We ran HSE06 on V$_{2}$BaLi$_{2}$O$_{7}$ [R32, No. 155] and found that its calculated band gap is 5.11 eV. When Ac4CuO7 [C2/m] is calculated with HSE06, the calculated band gap is 3.04 eV. We ran HSE06 on Ga$_{4}$Na$_{3}$RbSe$_{6}$ [C2/m, No. 12] and found that its calculated band gap is 2.09 eV. We ran HSE06 on Ag$_{3}$SiP$_{7}$ [P2$_{1}$/m, No. 11] and found that its calculated band gap is 0.97 eV. When BiClF8 [P-1] is calculated with HSE06, the calculated band gap is 4.33 eV. When Rh3B2 [Fdd2] is calculated with r2SCAN, the calculated band gap is 0.00 eV. We ran r2SCAN on PdAg [C2/m] and found that its calculated band gap is 0.00 eV. When NpGaBaO$_{6}$ [P312, No. 149] is calculated with HSE06, the calculated band gap is 2.90 eV. When RuCs$_{2}$I$_{2}$F$_{4}$ [C2/m, No. 12] is calculated with HSE06, the calculated band gap is 1.63 eV. When TcAg$_{3}$Br$_{2}$Cl$_{6}$ [C2/m, No. 12] is calculated with HSE06, the calculated band gap is 0.00 eV. We ran GW (G₀W₀@r2SCAN) on Lu$_{2}$Ti$_{2}$O$_{7}$ (lutetium titanate) [C2/m, No. 12] and found that its calculated band gap is 6.26 eV. We ran HSE06 on SrPd2Sb2 [P21/m] and found that its calculated band gap is 0.00 eV. Experiment gives SrPd2Sb2 (ThCr2Si2 type, I4/mmm) a band gap of 0 eV (a metal, no gap). We ran HSE06 on VCaNaF$_{6}$ [P4$_{2}$nm, No. 102] and found that its calculated band gap is 3.71 eV. We ran r2SCAN on ZnIr$_{3}$Ti$_{2}$ [P4/mmm, No. 123] and found that its calculated band gap is 0.00 eV. When Ir$_{3}$NbTa$_{2}$ [Imma, No. 74] is calculated with r2SCAN, the calculated band gap is 0.00 eV. When RhPm$_{7}$Br$_{12}$ [R$\bar{3}$, No. 148] is calculated with HSE06 (remark: 4f levels left out), the calculated band gap is 0.00 eV. We ran r2SCAN on SnIrZr$_{6}$ [Pm$\bar{3}$, No. 200] and found that its calculated band gap is 0.00 eV. When NpAc$_{2}$O$_{6}$ [Pnnm, No. 58] is calculated with HSE06, the calculated band gap is 4.06 eV. We ran r2SCAN on MoPd5 [P-62m] and found that its calculated band gap is 0.00 eV. When RhPdKF$_{6}$ [Imma, No. 74] is calculated with HSE06, the calculated band gap is 3.19 eV. When KSbP$_{2}$Se$_{6}$ [P2$_{1}$, No. 4] is calculated with HSE06, the calculated band gap is 2.58 eV. When RbPbPS4 [P212121] is calculated with HSE06, the calculated band gap is 3.21 eV. When Mn$_{2}$Np [Fd$\bar{3}$m, No. 227] is calculated with r2SCAN, the calculated band gap is 0.00 eV. We ran HSE06 on MoInK$_{2}$F$_{6}$ [Pmmn, No. 59] and found that its calculated band gap is 3.48 eV.